Simulation summary

crystal	symmetry	system	functional	remark	result
KNa₂LuF₆	P2₁, #4	-	DFT-r2SCAN	-	net magnetic moment μ 0.0 μB/atom
AlSe	P6₃/mmc, #194	-	DFT-HSE06	-	computed smallest direct gap 3.26 eV; density ρ 3.18 g cm⁻³; ΔE vs. competing phases -11 meV atom⁻¹
Hf₂Ir₂GeSe	P4̄m2, #115	-	DFT-HSE06	-	computed energy gap 0.0 eV
Ca₂N	R3̄m, #166	-	DFT-PBEsol	-	logarithmic average phonon frequency ω_log 27.8 meV; λep⟨(ħω)²⟩ 112 meV²
SrGaAlO₄	P2₁, #4	-	DFT-r2SCAN	-	hole effective mass in the heaviest direction 24.67 m_0; splitting between the top two valence bands at the VBM 0.08 eV; smallest splitting between the lowest and next conduction bands near the conduction band minimum 2.03 eV; minimum energy spacing between the highest and second-highest valence bands near the band edge 0.00 eV; abs(Ec↑ − Ec↓) 0.00 eV; splitting between the spin-up and spin-down valence band maxima 0.00 eV
Cd(HCO2)(OH)	Pmn21	gap: HSE06, wavelength: 589, thickness: 500	r2SCAN with independent particles and HSE06's gap, at 589 nm	-	refractive index n at 589 nm (below the direct band gap) 1.71; birefringence at 589 nm (if below the direct band gap) 0.178
OsIrB2	P-6m2	-	DFT-r2SCAN	-	net magnetic moment μ 0.0 μB/atom
Ti₃InH₃	Pm3̄n, #223	-	DFT-r2SCAN	-	computed energy gap 0.0 eV
Ca₂Pb(TeO₃)₃	P2₁/c, #14	-	r2SCAN+rVV10	-	ΔEf -1.8 eV per atom
BaMg₂Si₂	I4/mmm, #139	-	DFT-r2SCAN	-	phonon-limited resistivity at room temperature along the most conductive direction (r2SCAN) 59.71 μΩ cm; ratio of the largest to the smallest principal resistivity calculated with r2SCAN 1.34; resistivity due to phonon scattering at 77 K, calculated with Ziman's formula 8.98 μΩ cm; phonon-limited temperature coefficient of resistivity α (r2SCAN, 300 K) 0.373 % per K; r2SCAN Drude scattering time τ at room temperature 19.6 fs; plasma energy ħω_p (r2SCAN) 1.96 eV
Ba3WO5Cl2	Imm2	-	DFT-r2SCAN	-	minimum principal piezoelectric strain coefficient for a field along the polar axis -20.9 pC/N; maximum thickness-shear mode (TSM) coupling k² 15.4 %; highest e31,f of a substrate-clamped film 0.86 C/m²; (e31,f²/ε)_max 5.3 GPa
K(NH₃)₂NH₂	C222₁, #20	-	r2SCAN+D3	-	density ρ 1.39 g cm⁻³; ΔE vs. competing phases -8 meV atom⁻¹
Heusler YPd₂Pb	Fm3̄m, #225	-	DFT-r2SCAN	-	net magnetic moment μ 0.0 μB/atom
CsTi2O3F3	R3m	temperature: 300	PET-MAD, anharmonic (SCPH), on a structure that the potential relaxed and DFT didn't	-	minimum static SCPH frequency in the supercell at room temperature with a machine-learning interatomic potential 39 cm⁻¹; static-limit frequency of the lowest-lying mode that doubles the unit cell, from SCPH at room temperature with a machine-learned force field 39 cm⁻¹; static frequency of the lowest Γ-point optical phonon, if polar, at room temperature from SCPH with a machine-learned potential 56 cm⁻¹; anharmonicity measure σ^A at room temperature (SCPH, MLIP) 0.25; vibrational free energy at room temperature from SCPH with a machine-learned potential 20.5 meV atom⁻¹; SCPH stabilisation temperature with a machine-learned force field 0.0 K
DyBO₃	P2₁2₁2₁, #19	-	DFT-r2SCAN	4f moments left out	net magnetic moment μ 0.0 μB/atom
LaPdSn₃	I4mm, #107	-	DFT-r2SCAN	-	Allen-Dynes logarithmic average frequency ωln calculated with the r2SCAN functional 8.3 meV; λ⟨ω²⟩ (r2SCAN) 37 meV²